DFT results

r²SCAN run on YbNi4Cd (F-43m), Cu substituting for Ni, 1 in 16 (remark: 4f moments left out) finished: N(E) within ~0.4 eV of E_F = 0.849 states/eV per atom, spin polarization near E_F = -41.55 %, largest single-site spin moment (m_max) = 0.409 μB
HSE run on Ti2Mo4Si5 (C2/c, no. 15), neutral molybdenum-site vacancy (8-fold site), supercell size: 44 atoms finished: N(E) within ~0.4 eV of E_F = 0.382 states/eV per atom
GGA-PBEsol run on Sr3HfAl2O9 (P-3m1, no. 164), neutral strontium-site vacancy (site 1 of 2), supercell size: 45 atoms finished: N(E) within ~0.4 eV of E_F = 0.714 states/eV per atom
HSE run on Y3Ir2RhZn3 (P-62m, no. 189) finished: N(E) within ~0.4 eV of E_F = 0.386 states/eV per atom
rev-vdW-DF2 run on Hf3TiS2Se4Te2 (Cm) finished: N(E) within ~0.4 eV of E_F = 0.273 states/eV per atom, energy relative to the composition-weighted average of Hf2SSe2Te and Ti2SSe2Te in their Pm forms = 15.56 meV/atom
BLYP run on LiIrBi2O6 (R3, no. 146), antimony on the bismuth site (site 2 of 2), substitution level 1/6 finished: N(E) within ~0.4 eV of E_F = 0.407 states/eV per atom
MS-B86bl run on CoNiCu2 (P3m1), neutral Cu vacancy (next to 3 Co and 9 Cu), 36-atom cell finished: N(E) within ~0.4 eV of E_F = 0.696 states/eV per atom, spin polarization near E_F = -52.61 %, total spin magnetic moment of the cell = 21.92 μB, largest single-site spin moment (m_max) = 1.892 μB
HSE run on Heusler ScPd2In (Fm-3m, no. 225), platinum on the palladium site, substitution level 1/16 finished: N(E) within ~0.4 eV of E_F = 0.397 states/eV per atom
r²SCAN run on Ir3CuAl4 (P4/mmm, no. 123) finished: N(E) within ~0.4 eV of E_F = 0.188 states/eV per atom
r²SCAN run on Rh2InP (Pmmn) finished: N(E) within ~0.4 eV of E_F = 0.311 states/eV per atom
HISS run on Ti2MoAl (P4/mmm, no. 123) finished: N(E) within ~0.4 eV of E_F = 0.442 states/eV per atom
LDA run on YPt9Ga2 (P4/mmm, no. 123) finished: N(E) within ~0.4 eV of E_F = 0.573 states/eV per atom
BEEF-vdW run on LaPtIn3 (I4mm, no. 107) finished: N(E) within ~0.4 eV of E_F = 0.496 states/eV per atom
r²SCAN-L run on YRh6Si4 (P-6m2, no. 187) finished: N(E) within ~0.4 eV of E_F = 0.377 states/eV per atom
r²SCAN run on PtNi4CuAl6 (P4mm, no. 99) finished: N(E) within ~0.4 eV of E_F = 0.335 states/eV per atom
r²SCAN run on ZrNi4Ag (F-43m), Cu substituting for Ag, 1 in 4 finished: N(E) within ~0.4 eV of E_F = 0.686 states/eV per atom
GGA-PBEsol run on YbPdCu4 (F-43m), Y substituting for Yb, 1 in 4 (remark: doubtful: the average over energy may be far from the value at the Fermi level itself, and can even change the other way) finished: N(E) within ~0.4 eV of E_F = 1.819 states/eV per atom
LDA+U run on VNbO4 (Pmma, no. 51) finished: N(E) within ~0.4 eV of E_F = 0.343 states/eV per atom, spin polarization near E_F = 44.77 %, largest single-site spin moment (m_max) = 1.561 μB
GGA-PBEsol run on MgYAu4Zn2 (R-3m, no. 166) finished: N(E) within ~0.4 eV of E_F = 0.368 states/eV per atom
LDA run on CuNi5Se8 (F-43m, no. 216), tin on the nickel site (4-fold site), 20% Sn doping finished: N(E) within ~0.4 eV of E_F = 0.556 states/eV per atom
HSE run on WAl5 (P-1, no. 2) finished: N(E) within ~0.4 eV of E_F = 0.219 states/eV per atom
r²SCAN+SOC run on Pt2Ag3 (P2/m), neutral Ag vacancy (site 3 of 3), 30-atom cell finished: N(E) within ~0.4 eV of E_F = 0.505 states/eV per atom
GAM run on RuIn2 (P4/mmm, no. 123) finished: N(E) within ~0.4 eV of E_F = 0.535 states/eV per atom
LAK run on Pd3In (Pm-3m, no. 221), platinum on the indium site, 25% Pt doping finished: N(E) within ~0.4 eV of E_F = 0.795 states/eV per atom
HSE run on VHf2Se6 (P-31m, no. 162) finished: N(E) within ~0.4 eV of E_F = 0.270 states/eV per atom, spin polarization near E_F = 42.42 %, largest single-site spin moment (m_max) = 1.753 μB
SCAN+rVV10 run on TiPt2Al (P4/mmm), neutral Al vacancy, 32-atom cell finished: N(E) within ~0.4 eV of E_F = 0.620 states/eV per atom
HSEsol+SOC run on LaPdP (P63/mmc, no. 194), silver on the palladium site, substitution level 1/8 (remark: doubtful) finished: N(E) within ~0.4 eV of E_F = 0.417 states/eV per atom
r²SCAN+rVV10 run on L12 Fe3Ge, rhodium on the iron site, substitution level 1/24 finished: N(E) within ~0.4 eV of E_F = 0.508 states/eV per atom, spin polarization near E_F = -11.44 %, total spin magnetic moment of the cell = 60.47 μB, largest single-site spin moment (m_max) = 2.794 μB
GGA-PBEsol run on PtAl3 (Cmcm, no. 63) finished: N(E) within ~0.4 eV of E_F = 0.266 states/eV per atom
LDA run on CaRhSi (P4/nmm), As substituting for Si, 1 in 8 finished: N(E) within ~0.4 eV of E_F = 0.531 states/eV per atom
HSE03 run on ordered W0.75Mo0.25 (C2/m, no. 12), neutral molybdenum-site vacancy, supercell size: 32 atoms finished: N(E) within ~0.4 eV of E_F = 0.414 states/eV per atom
r²SCAN run on La2Ru3Fe (R-3m), neutral Ru vacancy, 24-atom cell finished: N(E) within ~0.4 eV of E_F = 0.899 states/eV per atom, spin polarization near E_F = -19.12 %, total spin magnetic moment of the cell = 13.24 μB, largest single-site spin moment (m_max) = 3.045 μB